Computed values

Calculations on AsGaO₄ (space group Cmcm, no. 63) with DFT-HSE06 yield a calculated band gap of 4.05 eV.